PBEsol predicts that LaY3O6 (Cm) has an orientationally averaged electronic relative permittivity εr,∞ of 4.623 and a long-wavelength index of refraction (isotropic average) of 2.150.

r2SCAN predicts that Pb2SnSSe2 (No. 164) (+2% (10-10) biaxial strain, out-of-plane dimension fixed) has a strain energy per atom of 8.371 meV atom⁻¹ and an average in-plane stress (tensile positive) of 2.303 GPa.